- cubic MgCdIn4Se8 (magnesium cadmium indium selenide) (space group F-43m): r2SCAN ΔEf -0.82 eV per atom
- rhombohedral K3AgBr4 (potassium silver bromide) (space group R3m): r2SCAN+rVV10 ΔEf -1.55 eV per atom
- cubic Re3Tc intermetallic (space group Pm-3m): r2SCAN ΔEf 0.06 eV per atom
- monoclinic GeCl2 (space group P2_1/c): optB86b-vdW ΔEf -0.94 eV per atom
- triclinic Hg3Sb2F12 (space group P-1): r2SCAN+D4 ΔEf -2.08 eV per atom
- YRuRhB2 (space group Fdd2): PBE ΔEf -0.64 eV per atom
- LuCuSe2 (space group Pnma): r2SCAN+D4 ΔEf -1.35 eV per atom
- hexagonal Pb3BeO4 (lead beryllium oxide) (space group P6_3): r2SCAN ΔEf -1.66 eV per atom